Simulation summary

PF3 in I-43d; HSE06+D3; volume 19.1 Å^3/atom
YScBe2B2 in P-3m1; r2SCAN; volume 12.8 Å^3/atom
TiV2AlC2 in P6_3/mmc; r2SCAN; volume 11.3 Å^3/atom
La2Si2O in Pmmn; r2SCAN; volume 22.8 Å^3/atom